Simulation summary

La6MoO12 [R-3] was studied in r2SCAN, where its cell volume per atom equals 16.0 Å³ per atom. Hf2Sn [Cmmm] was studied in WC, where its electronic density of states near the Fermi level (within about 0.2 eV) equals 0.680 states/eV per atom. Zn2CdCaS4 [#38] (uniaxial [100] strain of +1.5%) was studied in r²SCAN+D4, where its ε∞ (isotropic average) equals 5.011 and its long-wavelength refractive index n∞ averaged over polarisation directions equals 2.239. AlGa3PSb3 [#38] was studied in r2SCAN, where its ΔHf equals -0.25 eV per atom. Ni2Gd2GeSi [#187] was studied in PBEsol, where its cell volume per atom equals 18.1 Å³ per atom. Within r2SCAN, chalcopyrite InCuSe2 [#122] (uniaxial [110] strain of +0.8%) is found to have a lowest optical phonon frequency at Γ (imaginary shown as negative) of 57.97 cm^-1, a mean κ_lat (T = 300 K) of 7.489 W/m-K, a lattice thermal conductivity κ⊥ (normal to c) at room temperature of 7.500 W/m-K, a lattice thermal conductivity parallel to c (300 K) of 7.466 W/m-K and an average lattice thermal conductivity of the isotopically pure crystal at room temperature of 7.529 W/m-K. When unstrained InCuSe2 (I-42d) is measured, the thermal conductivity is 3.7 W/(m K) (298 K). When unstrained InCuSe2 (chalcopyrite, I-42d) is measured, the thermal conductivity is 3.7 W/(m K) (300 K) and the thermal conductivity is 0.086 W/(cm K). CuAu2 [#139] was studied in BEEF-vdW, where its lowest optical phonon frequency at Γ (imaginary shown as negative) equals 68.34 cm^-1. Within AM05, Fe2CoPb [F-43m] is found to have an electronic density of states near the Fermi level (within about 0.2 eV) of 0.814 states/eV per atom, a mean Fermi velocity ⟨vF⟩ of 3.036 10⁵ m/s, a spin polarization near the Fermi level of -38.49 % and a largest local spin magnetic moment μ_spin of 2.720 μ_B. Within SevenNet-l3i5 (machine-learned potential), CuZnSr4O6 [#12] (remark: without LO-TO splitting) is found to have a top zone-centre optical mode of 514 cm^-1. FeCrTa2 [#225] (+1% equibiaxial strain in (001)) was studied in TM, where its electronic density of states near the Fermi level (within about 0.2 eV) equals 0.361 states/eV per atom, its mean Fermi velocity ⟨vF⟩ equals 3.594 10⁵ m/s, its E_strain equals 4.668 meV atom⁻¹ and its average in-plane normal stress (+ tensile, − compressive) equals 5.227 GPa. LiLuNiSn [F-43m] (-2% biaxial strain in the (001) plane) was studied in SevenNet-l3i5 (machine-learned potential) (remark: without LO-TO splitting), where its top zone-centre optical mode equals 383 cm^-1. Co2TaB4 [#71] was studied in PET-OMat-S (machine-learned potential), where its modulus of rigidity (Hill average) equals 176.0 GPa, its modulus of elasticity (Hill average) equals 440.0 GPa, its Voigt-Reuss-Hill Poisson ratio ν_VRH equals 0.250, its polycrystalline longitudinal sound velocity equals 7.441 km/s, its vt (polycrystal) equals 4.296 km/s and its Debye temperature from elastic constants equals 695.6 K. Within r2SCAN, Mg4Te3O [#215] is found to have a cell volume per atom of 26.3 Å³ per atom. Within SCAN+rVV10, Mo2W4HfTa [#115] is found to have an electronic density of states near the Fermi level (within about 0.2 eV) of 0.549 states/eV per atom. PdFe4Ti [#216] was studied in MS1 (remark: doubtful), where its cell volume per atom equals 12.7 Å³ per atom. WVNbTa [#216] was studied in HSE06, where its calculated energy band gap equals 0.00 eV. Within PET-OMAD-S (machine-learned potential), YSc2GaN4 [Pmmm] is found to have a ΔHf of -1.49 eV per atom. AlGa5P4As2 [#156] was studied in r2SCAN, where its cell volume per atom equals 21.4 Å³ per atom. Within HSE06, Li2O [Fm-3m] (+0.5% uniaxial strain along [001]) is found to have a calculated energy band gap of 6.58 eV. Measurements on unstrained Li2O (Fm-3m) find a band gap of 8.0 eV (single crystal). Within PBEsol, NbCu4 [I4/m] is found to have an electronic density of states near the Fermi level (within about 0.2 eV) of 0.655 states/eV per atom, a stiffness matrix element C11 of 235.5 GPa, a stiffness matrix element C12 of 161.0 GPa, a stiffness matrix element C13 of 142.3 GPa, a stiffness matrix element C33 of 243.1 GPa and a stiffness matrix element C44 of 49.15 GPa. AlAsO4 [#152] (-0.75% equibiaxial strain in (0001)) was studied in PBEsol, where its lowest optical phonon frequency at Γ (imaginary shown as negative) equals 45.82 cm^-1. Cu4Pt2Ba [#139] was studied in HSE06, where its electronic density of states near the Fermi level (within about 0.2 eV) equals 0.302 states/eV per atom, its modulus of rigidity (Hill average) equals 37.42 GPa, its modulus of elasticity (Hill average) equals 100.7 GPa, its stiffness matrix element C11 equals 147.4 GPa, its stiffness matrix element C12 equals 107.1 GPa and its stiffness matrix element C13 equals 63.45 GPa. Within HISS, CoCuSn8 [C222] is found to have a cell volume per atom of 22.4 Å³ per atom. Within v2-sregTM, InGaZnO4 [R3m] (+1% uniaxial strain along [0001]) is found to have a calculated minimum direct band gap of 1.301 eV. In experiments on unstrained InGaZnO4 (R-3m), the band gap is 3.5 eV (single crystal). InGeBiS [P3m1] was studied in mBEEF, where its average electron effective mass equals 0.32 m0. ScBr2I [#194] (in the TlBr2I lattice) was studied in r2SCAN, where its ⟨dNN⟩ equals 3.215 angstrom and its mean Sc-site bond distance (CN = 6) equals 3.075 angstrom. Within PBEsol, Ba4CaSc3Sb4 [I-42m] is found to have a cell volume per atom of 32.6 Å³ per atom. Hg3ZnTeSe3 [#8] was studied in LDA, where its ΔHf equals -0.28 eV per atom. VCr3B2 [Fmm2] was studied in HSE06, where its cell volume per atom equals 9.4 Å³ per atom. Within TPSS, ordered Mg0.75Cd0.25S [#65] is found to have a cell volume per atom of 18.5 Å³ per atom. Within PET-MAD-S 1.6 (machine-learned potential), In2Sc2Y3N7 [#166] is found to have a modulus of rigidity (Hill average) of 105.1 GPa, a modulus of elasticity (Hill average) of 261.3 GPa, a stiffness matrix element C11 of 328.8 GPa, a stiffness matrix element C12 of 96.33 GPa, a stiffness matrix element C13 of 81.98 GPa and a stiffness matrix element C33 of 345.2 GPa. GaAgTe4 [P2/m] (at 1 GPa) was studied in PET-OMAD-S (machine-learned potential), where its lowest optical phonon frequency at Γ (imaginary shown as negative) equals 51.16 cm^-1.